Computed values

Compound	Space group	Case	Method	Remark	Result
AlBN2	P-4m2	(001)-plane biaxial strain: +1.5%	GGA-PBEsol	-	computed band gap 2.83 eV
Nb6InSn	Pm-3	-	AM05	doubtful: it includes the strain energy of another functional's geometry	energy of formation -0.11 eV per atom